Simulation summary

compound & symmetry & system & method & typical nearest-neighbour Zr–Zr separation [Å] & typical dNN(Zr→Al) [Å] & typical nearest-neighbour Al–Al separation [Å] \\
\hline
Al3Zr (zirconium trialuminide) & I4/mmm & vacancies created by randomly removing Zr atoms, Al3Zr-type structure, defects on 12% of Zr positions, 2.9 per 100 lattice sites overall & GGA-PBEsol & 3.96 & 2.81 & 2.81 \\